First-principles data

the learned potential PET-OMat (on structures that it relaxed and DFT didn't) predicts that rhombohedral PaDyO4 (R-3m) (ion: Cu, by: interstitial) has a ML-potential diffusion barrier for interstitial Cu of 1.34 eV and a 3D migration barrier of interstitial Cu (machine-learning potential) of 3.93 eV.

the learned potential PET-MAD (on structures that it relaxed and DFT didn't) predicts that calcite-type AlBO3 (R-3c) (ion: Cu, by: interstitial) has a ML-potential diffusion barrier for interstitial Cu of 0.50 eV and a 3D migration barrier of interstitial Cu (machine-learning potential) of 1.13 eV.

the learned potential PET-MAD (on structures that it relaxed and DFT didn't) predicts that orthorhombic GaLaO3 (Pnma) (ion: Cu, by: interstitial) has a ML-potential diffusion barrier for interstitial Cu of 0.68 eV and a 3D migration barrier of interstitial Cu (machine-learning potential) of 0.84 eV.

the learned potential PET-MAD (on structures that it relaxed and DFT didn't) predicts that pyrochlore Y2Ge2O7 (ion: Cu, by: interstitial) has a ML-potential diffusion barrier for interstitial Cu of 2.14 eV and a 3D migration barrier of interstitial Cu (machine-learning potential) of 2.14 eV.

the learned potential PET-MAD (on structures that it relaxed and DFT didn't) gives GaRhO3 (R-3) (ion: Cu, by: interstitial) a ML-potential diffusion barrier for interstitial Cu of 1.98 eV and a 3D migration barrier of interstitial Cu (machine-learning potential) of 1.98 eV.

the learned potential PET-OMat (on structures that it relaxed and DFT didn't) predicts that cubic HoOF (F-43m) (ion: Cu, by: interstitial) has a ML-potential diffusion barrier for interstitial Cu of 2.70 eV and a 3D migration barrier of interstitial Cu (machine-learning potential) of 2.70 eV.